{"formula": "Sr2HfZrO6", "sg": "P4/m, #83", "xc": "SevenNet-0 (machine-learned potential)", "remark": "doubtful: the cell and its end members may not have kept one structure", "excess enthalpy over a mechanical mixture of Pmc21 SrZrO3 and Pmc21 SrHfO3 [meV per atom]": 0.204}